{"compound": "MgAg2GeSe4", "space_group": "I-4", "method": "DFT-LDA", "m_e* [m₀]": 0.06}
{"compound": "Cs2TeBr3Cl3", "space_group": "Cm", "method": "r²SCAN+rVV10", "remark": "doubtful", "m_e* [m₀]": 0.49}
{"compound": "Ca6PtO8", "space_group": "Fm-3m", "method": "SCAN", "m_e* [m₀]": 0.74}
{"compound": "Cd3ZnSe2Te2", "space_group": "Amm2", "method": "r²SCAN+rVV10", "m_e* [m₀]": 0.10}
{"compound": "K2MnCl4Br2", "space_group": "I4/mmm", "method": "DFT-LDA", "m_e* [m₀]": 0.54}
{"compound": "BeAg2Br4", "space_group": "I-42m", "method": "GFN1-xTB (tight binding)", "m_e* [m₀]": 0.58}
{"compound": "Na2InPS4", "space_group": "I-42m", "method": "r²SCAN+SOC", "remark": "doubtful", "m_e* [m₀]": 0.59}
{"compound": "Bi2InTe4Cl", "space_group": "C2/m", "method": "MS-PBEl", "m_e* [m₀]": 0.22}
{"compound": "Si3Ge7", "space_group": "R3m", "method": "HSE", "m_e* [m₀]": 0.26}
{"compound": "Al3PAs2", "space_group": "I-4m2", "method": "TASK", "remark": "doubtful", "m_e* [m₀]": 0.32}
{"compound": "Ga2SSe2", "space_group": "Imm2", "method": "PBEsol+D4", "m_e* [m₀]": 0.15}
{"compound": "Pb2Zn3S2Se3", "space_group": "R3m", "method": "r²SCAN+rVV10", "m_e* [m₀]": 0.73}
{"compound": "SrCa3S4", "space_group": "Cmmm", "method": "r²SCAN", "remark": "doubtful", "m_e* [m₀]": 0.42}
{"compound": "Sr5Te2S2Se", "space_group": "C2/m", "method": "GGA-PBEsol", "remark": "doubtful", "m_e* [m₀]": 0.38}
{"compound": "Ba2Ga4Se3STe4", "space_group": "Pm", "method": "PBEsol+D3(BJ)", "m_e* [m₀]": 0.36}
{"compound": "Al4HfTiO10", "space_group": "Amm2", "method": "AK13", "remark": "doubtful", "m_e* [m₀]": 4.48}